1. calcium dioxide (I4/mmm): r2SCAN ΔEf -2.1 eV per atom; vs lab value: formation enthalpy = -2.255 eV/atom (298 K)
2. Sb1 Zr2 (I4/mmm): r2SCAN ΔEf -0.7 eV per atom
3. calcium hydride iodide (P4/nmm): r²SCAN+rVV10 ΔEf -1.3 eV per atom
4. F6 Ga2 Hf1 (P4_2/mnm): r2SCAN ΔEf -2.9 eV per atom
5. Ba1 Na1 P1 (P-62m): r²SCAN+rVV10 ΔEf -1.0 eV per atom
6. O11 Sr4 Ti4 (Amm2): r²SCAN+U ΔEf -3.3 eV per atom
7. K1 N7 P4 (Pnma): r2SCAN ΔEf -0.6 eV per atom
8. LiAlAs2O7 (C2): r2SCAN ΔEf -2.0 eV per atom
9. Al1 Ge1 P1 (P3m1): r2SCAN ΔEf -0.4 eV per atom
10. Nd1 O9 Ta3 (P2_1/m): r2SCAN ΔEf -3.3 eV per atom
11. Ir1 Mg1 O4 (Pnc2): r2SCAN ΔEf -1.5 eV per atom
12. Ba1 Fe1 Ir1 O6 (P312): r²SCAN+U ΔEf -1.6 eV per atom
13. Br3 Fe1 H4 N1 (P1): r²SCAN+U+rVV10 ΔEf -0.7 eV per atom
14. tavorite lithium cobalt fluorosulfate: r²SCAN+U ΔEf -2.0 eV per atom
15. Fe1 Mg1 O6 Sn2 (P1): r²SCAN+U ΔEf -2.1 eV per atom
16. As1 Mg1 Na1 (P4/nmm): r2SCAN ΔEf -0.8 eV per atom